Calculated properties

Formula; Space group; System; Theory; Result
Ag2Au2Sn; Cm; -; HISS; "DOS within ~0.4 eV of EF 0.218 states/eV per atom; mixing energy relative to Ag4Sn and Au4Sn in the I4/m structure -39.38 meV per atom"
CaScCuSe3 (calcium scandium copper selenide); P2_1/m, monoclinic; -; PBEsol; "shear modulus (VRH average) 28.92 GPa; Hill-averaged Young's modulus 74.35 GPa; Poisson's ratio νH in the Hill approximation 0.286; polycrystalline P-wave velocity 4.381 km/s; isotropic aggregate VS 2.400 km/s"
HfZrSe2Te2; P3m1, trigonal; substitutional In on the Zr site (site 1 of 2), 1 in 6; rVV10; substitutional energy 2.84 eV
pyrochlore Ca2Nb2O7; -; substitutional Te on the Nb site, 1 in 8; r2SCAN; "unit-cell parameter a 10.45 angstrom; mean dopant–neighbour distance over the 6 closest atoms 2.016 angstrom; change in cell volume per atom 0.446 %"